Computed values

gas-phase dissociative electron attachment e⁻ + RhCp(vtms) → Rh(vtms) + Cp⁻, vtms: vinyltrimethylsilane by PBE0-D3(BJ)//ωB97X-D3(BJ) (remark: not checked against measurements) => thermochemical threshold energy at 0 K 1.77 eV
gas-phase dissociative ionization e⁻ + SnEt2Cl2 → SnEt2Cl + Cl⁺ + 2 e⁻ by CCSD(T)//ωB97X-D3(BJ) (remark: not checked against measurements) => thermochemical threshold energy at 0 K 16.98 eV
gas-phase dissociative ionization e⁻ + CrO2(OH)(OtBu) → CrO(OH)(OtBu) + O⁺ + 2 e⁻ by r2SCAN-D4//ωB97X-D3(BJ) (remark: not checked against measurements; the double hybrid and the other functionals disagree) => thermochemical threshold energy at 0 K 18.92 eV
gas-phase dissociative ionization e⁻ + Nb(SiMe3)F4 → Nb(SiMe3)F3⁺ (rearranged) + F + 2 e⁻ by PBE0-D3(BJ)//ωB97X-D3(BJ) (remark: not checked against measurements; a ground state's spin is unsure) => thermochemical threshold energy at 0 K 12.33 eV